DFT results

- Li2CuAlP2 in P-4m2, #115: hybrid DFT (HSE06) theoretical band gap 1.40 eV
- NdTcB2O8 in P-1: r2SCAN+rVV10 density 3.93 g/cm³, energy above competing phases 19 meV/atom
- TlPdBr3 in Cmcm, #63, transition: Néel: r2SCAN linear response, Monte Carlo Néel temperature by linear response 292 K
- CsYNiF6 in F-43m, #216: r2SCAN+U net magnetic moment 0.00 μB/atom
- MnCrS2Cl in Pnma, #62: DFT (r2SCAN) volume 19.0 Å³/atom
- Ta3CoB6 in Pmmn, #59: DFT-PBE net magnetic moment 0.00 μB/atom
- CoMnO3(OH) in P21, #4: DFT (r2SCAN) net magnetic moment 0.00 μB/atom
- K2PbNi2(CN)4 in Fmm2, gap: HSE06, wavelength: 589, thickness: 500: DFT (r2SCAN) theoretical Kane energy of the transition across the least direct gap 1.29 eV